DFT results

Q: What does r2SCAN+rVV10 give for YCsGe₂Cl₈ (space group P1̄)?
A: The volume per atom is 31 Å3/atom.

Q: What does r2SCAN+rVV10 give for NpSc₃Cs₃Se₈ (space group R3̄m)?
A: The minimum Sc–Se interatomic distance is 2.73 Å, the minimum Np–Se interatomic distance is 2.82 Å and the minimum Cs–Se interatomic distance is 3.56 Å.

Task: estimate the DFT (r2SCAN) result for Zn₉Pd₂Ca (space group P6/mmm).
Answer: spectral width of the indefinite-permittivity range 0.00 eV and average interband dielectric loss factor ε″ over the 800–2500 nm band 51

Task: estimate the r2SCAN+rVV10 result for MgInSb (space group Pnma).
Answer: Pugh's ratio B/G 1.78, P-wave velocity V_P 3.50 km s⁻¹, S-wave velocity V_S 1.98 km s⁻¹, Debye-averaged speed of sound 2.20 km s⁻¹, Debye temperature (Θ_D) 217 K and amorphous limit of the lattice thermal conductivity 0.45 W m-1 K-1

Task: estimate the r2SCAN+rVV10 result for Ga₂BaSiSe₆ (space group P1).
Answer: elastic constant C45 3.5 GPa, elastic constant C46 1.0 GPa and elastic constant C56 3.8 GPa

Q: What does DFT (r2SCAN) give for Al₄Ag₄Ba (space group P4₂/nmc)?
A: The Ba-site V_zz is -1.04 ×10²¹ V/m², the asymmetry parameter of the electric field gradient at Ba is 0.00, the modulus of the barium nuclear quadrupole coupling e²Qq/h is 5.94 MHz, the highest Ba NQR frequency is 2.97 MHz, the Ag-site V_zz is -4.97 ×10²¹ V/m² and the asymmetry parameter of the electric field gradient at Ag is 0.68.

Task: estimate the DFT (r2SCAN) result for Al₂Ga₂MgLa (space group P3̄m1).
Answer: elastic shear modulus 33.5 GPa, Young's modulus of elasticity 86.4 GPa, Poisson's ratio 0.29, ρ_calc 4.78 g/cc, inverse volume compressibility 68.3 GPa and universal anisotropy factor A_U 2.5

Q: What does r2SCAN+U give for alpha-PbO2-type manganese(II) fluoride?
A: The elastic constant C44 is 20.6 GPa, the elastic constant C55 is 35.2 GPa and the elastic constant C66 is 41.4 GPa.

Task: estimate the r2SCAN+rVV10 result for HgU2I6 (space group P-31m).
Answer: effective density of states in the valence band at 300 K 6.9e+20 cm^-3, separation of the two highest valence bands in the VBM spin channel 0.00 eV and energy separation between the spin-up and spin-down valence-band maxima 0.66 eV

Task: estimate the DFT (r2SCAN) result for HfMnCo2 (space group P4/mmm).
Answer: elastic shear modulus 98.2 GPa, Young's modulus of elasticity 246 GPa, Poisson's ratio 0.25, ρ_calc 10.6 g/cc, inverse volume compressibility 165 GPa and universal anisotropy factor A_U 0.14

Q: What does r2SCAN+rVV10 shifted to the HSE06 gap give for CrCeBa₃S₆ (space group R3̄c)?
A: The refractive index perpendicular to the c axis at 589 nm is 2.27 and the n (E ∥ c, λ = 589 nm) is 2.46.

Q: What does DFT (r2SCAN) give for SnZn₂ (space group Cmcm)?
A: The real part of the dielectric function at 633 nm is -39 and the ε″(633 nm) is 32.

Task: estimate the r2SCAN+rVV10 result for ZnMgSe₂ (space group Pnma) (remark: elastically unstable).
Answer: elastic constant C11 79.4 GPa, elastic constant C12 28.5 GPa, elastic constant C13 32.1 GPa, elastic constant C22 65.4 GPa, elastic constant C23 29.0 GPa and elastic constant C33 62.3 GPa

Task: estimate the DFT (r2SCAN) result for SnGa₈In₃ (space group R3m).
Answer: interband part of Im ε(ω) at a photon energy of 3 eV 4.6 and interband part of Im ε(ω) at a photon energy of 5 eV 1.0

Task: estimate the DFT (r2SCAN) result for W₂EuNaO₈ (space group I4̄).
Answer: size of the spin moment per europium atom with spin-orbit interaction included 5.95 μB and total spin magnetization with SOC 5.98 μB per formula unit

Q: What does DFT (r2SCAN) give for Ru3Zn (space group P-6m2)?
A: The average QTAIM charge of Ru is -0.07 e and the average QTAIM charge of Zn is 0.21 e.

Task: estimate the DFT (r2SCAN) result for HoB₂C₂ (space group P4/mbm).
Answer: ρλ figure of merit along the worst transport axis 15.5 ×10⁻¹⁶ Ω m²

Task: estimate the DFT (r2SCAN) result for TiPaRbO₅ (space group C2/c).
Answer: formation energy per atom -3.3 eV per atom

Task: estimate the r2SCAN+rVV10 result for C₂₂H₁₈CuLu₂N₂O₁₈ (space group P1̄).
Answer: minimum H–O interatomic distance 0.98 Å, minimum H–C interatomic distance 1.08 Å, minimum C–O interatomic distance 1.24 Å, minimum N–C interatomic distance 1.33 Å, C–C nearest-neighbor distance 1.38 Å and minimum N–Cu interatomic distance 1.94 Å

Task: estimate the r2SCAN+rVV10 shifted to the HSE06 gap result for BeH₂Br₂ (space group C2/c).
Answer: n(0) 1.74, clamped-ion dielectric permittivity ε(∞) 3.04, n(589 nm) 1.77, double refraction at long wavelengths 0.032, Δn(589 nm) 0.034 and Abbe value 42

Q: What does DFT (r2SCAN) give for Zn₂AgPt (space group P4/mmm)?
A: The L* (CIELAB colour) is 79, the a* (CIELAB colour) is 7, the b* is 7 and the C*_ab is 10.

Q: What does r2SCAN+rVV10 give for AgBa₂P (space group R3m)?
A: The effective hole mass parallel to the ab plane is 1.7 m₀ and the hole effective mass along c is 1.7 m₀.

Task: estimate the hybrid DFT (HSE06) result for KCmSiSe₄ (space group P2₁).
Answer: calculated band gap 3.1 eV

Q: What does DFT (r2SCAN) give for In₆ZrSc (space group P4/mmm)?
A: The 3d orbital population per Sc atom (occupied states) is 2.0, the centre of gravity of the occupied Sc 3d states with respect to the Fermi energy is -1.91 eV, the 4d orbital population per Zr atom (occupied states) is 3.3, the centre of gravity of the occupied Zr 4d states with respect to the Fermi energy is -2.20 eV, the 5s orbital population per In atom (occupied states) is 1.1 and the centre of gravity of the occupied In 5s states with respect to the Fermi energy is -5.90 eV.

Task: estimate the DFT (r2SCAN) result for Zn₅AuAg₄ (space group P4/mmm).
Answer: 4d orbital population per Ag atom (occupied states) 9.9, centre of gravity of the occupied Ag 4d states with respect to the Fermi energy -5.42 eV, 5d orbital population per Au atom (occupied states) 9.8, centre of gravity of the occupied Au 5d states with respect to the Fermi energy -5.18 eV, 3d orbital population per Zn atom (occupied states) 10 and centre of gravity of the occupied Zn 3d states with respect to the Fermi energy -7.87 eV

Q: What does DFT (r2SCAN) give for RbBaGaF6 (space group P-31c)?
A: The splitting of the top two valence bands is 0.00 eV.

Q: What does DFT (r2SCAN) give for IrTi₄C₂ (space group Cmcm)?
A: The small-sphere absorption in water over the 400–700 nm range is 12 μm²/μm³ and the small-sphere absorption in water over the 700–1350 nm range is 4.4 μm²/μm³.

Q: What does DFT (r2SCAN) give for AuZnGa2 (space group P21/m)?
A: The interband part of Im ε(ω) at a photon energy of 0.5 eV is 53, the interband part of Im ε(ω) at a photon energy of 0.75 eV is 50, the interband part of Im ε(ω) at a photon energy of 1 eV is 55, the interband part of Im ε(ω) at a photon energy of 1.25 eV is 45, the interband part of Im ε(ω) at a photon energy of 1.5 eV is 43 and the interband part of Im ε(ω) at a photon energy of 2 eV is 37.

Q: What does DFT (r2SCAN) give for Rh2GeAs (space group P21/m)?
A: The interband part of Im ε(ω) at a photon energy of 0.5 eV is 8.3, the interband part of Im ε(ω) at a photon energy of 0.75 eV is 12, the interband part of Im ε(ω) at a photon energy of 1 eV is 14, the interband part of Im ε(ω) at a photon energy of 1.25 eV is 17, the interband part of Im ε(ω) at a photon energy of 1.5 eV is 18 and the interband part of Im ε(ω) at a photon energy of 2 eV is 24.

Task: estimate the DFT (r2SCAN) result for Sn₂ZnCa₂ (space group C2/m).
Answer: elastic constant C11 81.4 GPa, elastic constant C12 30.5 GPa, elastic constant C13 24.7 GPa, elastic constant C22 85.6 GPa, elastic constant C23 24.9 GPa and elastic constant C33 92.4 GPa

Q: What does DFT (r2SCAN) give for Sn₂Zr₃Hf (space group P4̄m2)?
A: The volume per atom is 23 Å3/atom.

Q: What does DFT (r2SCAN) give for In₅Pd₆Ni (space group Immm)?
A: The minimum Pd–In interatomic distance is 2.72 Å and the minimum Ni–Pd interatomic distance is 2.74 Å.